Within one-shot HSE06 on r2SCAN+rVV10 orbitals and geometries, a vacuum-separated HfO<sub>2</sub> (001) slab containing 2 cation planes and constructed from the tetragonal structure (space group P42/nmc) (3.6 × 3.6 × 5.2 Å cell setting, bare surfaces, lateral lattice parameters relaxed under symmetry constraints, areas from the unrelaxed slab) (remark: this method missed its lab check; keeps its phase only while its symmetry is held; the k-mesh can miss a band edge) is found to have an E<sub>vac</sub> − E<sub>VBM</sub>(bulk) averaged over both surfaces of 8.81 eV.
Within DD-r2SCAN, P on O's site in α-quartz SiO2 in P3221 (net spin 1 μB at charge +2 and 2 μB at charge +1, in a metastable form at charge +1) (remark: it has rearranged away from the named sites; one vibration describes it poorly; such values missed their lab check) is found to have a Huang–Rhys factor in charge state +2, starting from the geometry of charge state +1 of 49, an effective vibrational energy ħΩ of the charge +2 state along the +2/+1 configuration coordinate of 34 meV, a Huang–Rhys factor in charge state +1, starting from the geometry of charge state +2 of 220, an effective vibrational energy ħΩ of the charge +1 state along the +2/+1 configuration coordinate of 15 meV and a full width at half maximum of the emission band at 0 K for electron capture at charge +2 of 0.71 eV.
Within rev-vdW-DF2, the reaction Rh(acac)(CO)2* → Rh(CH3C(O)CHC(CH2)O)(CO)2* + H* on Rh(111) precovered with 10.2 Si per nm² (1.57 nm² cell, acac: acetylacetonate) is found to have a C–H distance in the transition state, breaking bond of 1.74 angstrom, a rigid-slab imaginary frequency at the first-order saddle point, given as a positive number of 657 cm^-1, a net Bader charge on the adsorbate in the activated complex of -1.69 e and a zero-point energy correction to the forward activation energy of -0.16 eV.
Within DD-PBE0, the N_O defect in amorphous InGaZnO<sub>4</sub> with a low mass density of 4.75 g cm⁻³ (3-fold O site, pre-defect distances 1.83/1.85 Å to Ga and 1.90 Å to Zn) (remark: a learned potential made the glass; not checked against measurements, and a related check on crystals missed; a single hole may be bound too weakly; one site in one model) is found to have a (−1/0) defect level below the bottom of the conduction band of 0.84 eV and an acceptor ionization energy (−1/0) of 3.30 eV.
Ge-doped antipolar orthorhombic Pbca Hf<sub>0.25</sub>Zr<sub>0.75</sub>O<sub>2</sub> with 6.25% of the cation sites occupied by Ge (stress-free, Zr<sub>23</sub>Hf<sub>7</sub>Ge<sub>2</sub>O<sub>64</sub> SQS supercell, one configuration) was studied in r2SCAN+rVV10, where its ECN of Ge equals 5.8, its average first-shell bond length of Ge equals 1.946 angstrom, its ECN of Zr equals 6.8, its average first-shell bond length of Zr equals 2.145 angstrom, its ECN of Hf equals 6.8 and its average first-shell bond length of Hf equals 2.135 angstrom.
cerium-doped tetragonal-phase ZrO<sub>2</sub> (P42/nmc), doping level 6.25% of cation sites (stress-free, Zr<sub>30</sub>Ce<sub>2</sub>O<sub>64</sub> SQS supercell, one configuration) was studied in HSE (remark: not checked against measurements), where its mean electronic dielectric constant equals 4.80.
Within r2SCAN+rVV10, adsorbed RuO<sub>4</sub> on Si(111):H with every surface Si site bearing one H (molecular adsorption, coverage 0.87 nm⁻²) (remark: at best metastable, as a reacted form is lower in r2SCAN+rVV10; a bond of the surface opens) is found to have a shortest O(adsorbate)-Si(surface) bond length of 1.70 angstrom and a maximum change in Ru–O bond length upon adsorption of 0.219 angstrom.
cubic LiAg<sub>2</sub>Ge in Fm-3m was studied in r2SCAN with spin–orbit coupling (remark: not checked against measurements), where its combined area of the spin-up and spin-down Fermi surfaces equals 25.9 Å⁻², its v<sub>F</sub> (Fermi-surface average) equals 10.9 ×10⁵ m/s and its N(E<sub>F</sub>) equals 0.240 states/(eV atom).
Within HSE06 ΔSCF on r2SCAN+rVV10 geometries, a Zn atom (in C2H5Zn; bonded to C, and to Ge of the surface) of reacted ZnEt2 (split into C2H5Zn (on Ge) and C2H5 (on Si)) on Si0.5Ge0.5(100)-(2×1), with one H on each dimer atom (coverage 0.82 per nm²) (remark: not checked against measurements; one random arrangement of the alloy; other products may be lower) is found to have a core-level Zn 2p3/2 binding-energy shift (relative to Zn bonded to 2 C in gaseous ZnEt2) of -1.17 eV.
A Zn atom (bonded to 4 O at 1.94 to 2.11 Å) in In-Ga-Zn oxide (amorphous, 1:3:6 metal atomic ratio) (sample 4, generated by quenching, no defect introduced) was studied in r2SCAN with semicore states (remark: such values missed their lab check; a learned potential made the glass), where its C_Q(⁶⁷Zn) equals 22.9 MHz.
gaseous [Ta(OEt)5]2 was studied in PBE0-D3(BJ), where its shortest Ta–O bond distance between the central atom and a ligand equals 1.894 angstrom, its longest Ta-O bond length, centre to ligand equals 2.152 angstrom, its IAO partial charge of the central Ta atom equals 1.82 e, its net Bader charge on the Ta center equals 3.07 e and its separation of the two central atoms equals 3.471 angstrom.
the reaction WO(OH)(g) + e⁻ → WO(g) + OH⁻(g) was studied in CCSD(T)//ωB97X-D3(BJ) (remark: not checked against measurements; a ground state's spin is unsure), where its thermodynamic threshold (T = 0 K) equals 2.95 eV.
Brittle cleavage parallel to the (100) crystallographic plane of tetragonal molybdenum disilicide in I4/mmm (C11b phase, stepped cut in a 3.20 Å × 15.63 Å simulation cell) was studied in r2SCAN+rVV10 on r2SCAN geometries (remark: not checked against measurements), where its work of cleavage into two relaxed surfaces with the energetically most favourable structure found at the r2SCAN level equals 5.92 J m-2.
Within r2SCAN-D4//ωB97X-D3(BJ), the gas-phase DEA reaction PtBr(CO)<sub>2</sub> + e⁻ → Pt(CO)<sub>2</sub> + Br⁻ (remark: not checked against measurements) is found to have a thermodynamic threshold (T = 0 K) of -1.46 eV.
wurtzite Al0.67Sc0.33N with Ti on 2.08% of the cation sites and C on 2.08% of the anion sites (stress-free, one quasi-random Al31Sc16TiCN47 cell) was studied in r2SCAN+rVV10 (remark: not checked against measurements), where its a-axis length equals 3.273 angstrom and its lattice parameter c equals 4.981 angstrom.
Within B3LYP-D4/C-PCM, the Si–O bond-breaking step in the wet etching of SiO<sub>2</sub> (modeled by the Si(OH)<sub>2</sub>F-OSiH<sub>3</sub> cluster) by aqueous HF with acetic acid (3 more waters included explicitly, 1 mol dm⁻³ etchant with its components already associated, proceeds associatively) (remark: this method missed its lab check) is found to have a Gibbs free energy rise ΔG (25 °C, between the two barrier-defining points of ωB97M-V) of 38.2 kJ/mol.